Simulation summary

We ran PBEsol on a (001)-oriented SnN2 surface [Pa-3] (d_slab = 7.6 Å) and found that its surface energy σ is 1.51 J/m².